Calculated properties

the reaction Mo((CH3)3CN)2* + O* → Mo(CH3C(CH2)(CH3)N)((CH3)3CN)* + OH* on Mo(111)
functional: harmonic transition-state theory on r²SCAN+rVV10//rev-vdW-DF2
remark: the same calculation in rev-vdW-DF2 missed its lab check on barriers
log10 of the forward rate constant in s⁻¹ (200 °C, per site at unit coverages): 3.4
log10 of the forward rate constant in s⁻¹ (300 °C, per site at unit coverages): 5.0
log10 of the forward rate constant in s⁻¹ (400 °C, per site at unit coverages): 6.2
log10 of the backward rate constant in s⁻¹ (300 °C, per site at unit coverages): 8.9

the reaction HCOOH* → CHOH* + O* on Ru(10-15)
functional: harmonic transition-state theory on r²SCAN+rVV10//rev-vdW-DF2
remark: the same calculation in rev-vdW-DF2 missed its lab check on barriers
log10 of the forward rate constant in s⁻¹ (200 °C): 3.8
log10 of the forward rate constant in s⁻¹ (300 °C): 5.3
log10 of the forward rate constant in s⁻¹ (400 °C): 6.4
log10 of the backward rate constant in s⁻¹ (300 °C, per site at unit coverages): -0.4
log10 of the reaction probability per collision from the gas (300 °C): 0.0

Rh(CH3C(O)CHC(CH2)O)* → Rh* + CH3C(O)CHC(CH2)O* on Rh(111)
functional: harmonic transition-state theory on r²SCAN+rVV10//rev-vdW-DF2
remark: the same calculation in rev-vdW-DF2 missed its lab check on barriers; the slab's lower magnetic state isn't used
log10 of the forward rate constant in s⁻¹ (200 °C): 5.6
log10 of the forward rate constant in s⁻¹ (300 °C): 6.9
log10 of the forward rate constant in s⁻¹ (400 °C): 7.8
log10 of the backward rate constant in s⁻¹ (300 °C, per site at unit coverages): 10.1